Crystal	Symmetry	System	Theory	Remark	Result	experiment
La<sub>3</sub>GaO<sub>6</sub>	Cmc2<sub>1</sub>	-	HSE	-	calculated E<sub>g</sub> (direct) 5.65 eV	-
K<sub>2</sub>Mn<sub>3</sub>F<sub>8</sub>	Cmmm	-	r²SCAN+U	-	magnetic moment per atom 0.00 μB/atom	-
ScHf<sub>3</sub>N<sub>4</sub>	Pm-3m	B at an interstitial site	r²SCAN	with one N atom pushed out of its site, sensitive to the k-mesh	binding energy of a single interstitial B atom -3.48 eV	-
LiScSb	P4/nmm	-	r²SCAN+rVV10	-	ρ 4.64 g/cm3; decomposition energy ΔE<sub>d</sub> (compound minus competing phases) 25 meV/atom; cohesion energy 3.74 eV/atom; electronic density of states at the Fermi level N(E<sub>F</sub>) 0.45 per eV per atom	-
layered perovskite Sr<sub>2</sub>Nb<sub>2</sub>O<sub>7</sub>	Cmc2<sub>1</sub>	-	HSE	-	calculated band-gap energy 4.24 eV	band gap 4.0 eV (layered perovskite)
FePd<sub>7</sub>	I4/mmm	-	r²SCAN	-	ΔH<sub>f</sub> -0.11 eV/atom	-
ZnMn<sub>23</sub>F<sub>48</sub>	P1	-	r²SCAN+U	-	shear modulus μ 26 GPa; elastic modulus (E) 70 GPa	-
Th<sub>2</sub>Pd	I4/mcm	-	r²SCAN+rVV10	-	shear modulus μ 22 GPa; elastic modulus (E) 62 GPa	-
V<sub>15</sub>FeC<sub>8</sub>	Cm	-	r²SCAN	-	magnetic moment per atom 0.10 μB/atom	-
Zr<sub>2</sub>MoIn	Fm-3m	-	r²SCAN	-	incompressibility 134 GPa	-
MgAl<sub>2</sub>Se<sub>4</sub> (103) surface	I-4	-	r²SCAN+rVV10	-	surface energy σ 0.77 J/m2	-
Sr8Cu4Al28C	Pmm2	no spin	r²SCAN	-	volume 21.1 Å3/atom	-
Ag<sub>2</sub>ZnSiSeS<sub>3</sub>	Cm	-	r²SCAN	-	volume 21.5 Å3/atom	-
MgBeTe<sub>2</sub>	I-42d	-	r²SCAN+rVV10	-	ionisation energy of a hydrogen-like donor 84.6 meV; hydrogenic donor radius 10.6 Å; ε<sub>static</sub> (point-charge screening) 8.1	-
RbPbBr3	Pnma	-	HSE	-	calculated E<sub>g</sub> (direct) 3.75 eV; calculated E<sub>g</sub> (with SOC) 3.11 eV	-
NaGaP	C2/m	-	r²SCAN+rVV10, for its lowest face	-	γ<sub>s</sub> 0.36 J/m2; surface IP 2.86 eV	-
SrAl(HAsO<sub>4</sub>)(AsO<sub>4</sub>)·2H<sub>2</sub>O	P2<sub>1</sub>	-	HSE	-	calculated E<sub>g</sub> (direct) 5.86 eV	-
In<sub>2</sub>GeSe	P2<sub>1</sub>/m	elements: metals	r²SCAN+rVV10	-	E<sub>form</sub> of the lowest-energy stoichiometric antisite pair 0.32 eV	-
TiNbAs	Pnma	(101) surface	r²SCAN	-	work function 3.86 eV	-
alpha-Mg2V2O7	P21/c	-	r²SCAN	-	incompressibility 102 GPa	-
Sc<sub>5</sub>ZrN<sub>6</sub>	C2/m	neutral N vacancy, N-rich conditions	r²SCAN	-	energy of formation 4.42 eV	-
HgMoO<sub>4</sub>	C2/c	-	a fit to the RPA's screening (on r²SCAN's bands)	-	inverse screening length 1.37 Å⁻¹	-
Mn<sub>2</sub>ScO<sub>4</sub> (001) surface	Imma	-	r²SCAN	may be polar	surface energy σ 0.97 J/m2	-
NbMn<sub>2</sub> (11-22) surface	P6<sub>3</sub>/mmc	-	r²SCAN	-	surface energy σ 2.28 J/m2	-
AlHf<sub>4</sub>N<sub>3</sub>	P6<sub>3</sub>/mmc	He at an interstitial site	r²SCAN	-	binding energy of a single interstitial He atom -2.89 eV; relaxation volume of one He interstitial 6.1 Å^3; ΔM<sub>tot</sub> of the cell on adding one He atom 0.00 μB	-
NaCaYF<sub>6</sub>	P3	-	r²SCAN	-	magnetic moment per atom 0.00 μB/atom	-
KLuO<sub>2</sub>	R-3m	-	r²SCAN+rVV10	-	ρ 6.81 g/cm3; decomposition energy ΔE<sub>d</sub> (compound minus competing phases) -173 meV/atom; cohesion energy 5.88 eV/atom	-
AgSn<sub>3</sub>Se<sub>4</sub> (110) surface	Cmmm	-	RPBE	-	work function 4.34 eV	-
Ti2CoNi	P4/mmm	-	r²SCAN	-	highest magnetic moment on any atom 1.47 μB; magnetic polarization J 0.00 T; modulus of the electron spin polarization P(E<sub>F</sub>) 0.00 %; energy of the lowest non-ferromagnetic order relative to the ferromagnetic state -21 meV per magnetic atom	-
PtAg40Au15	P1	-	r²SCAN	-	incompressibility 117 GPa	-
Li<sub>5</sub>TaO<sub>5</sub>	C2/m	-	HSE	-	calculated E<sub>g</sub> (direct) 5.52 eV; calculated E<sub>g</sub> (with SOC) 5.36 eV	-
Hg<sub>3</sub>Cd<sub>8</sub>WSe<sub>12</sub>	P1	-	r²SCAN+rVV10	-	volume 28.4 Å3/atom	-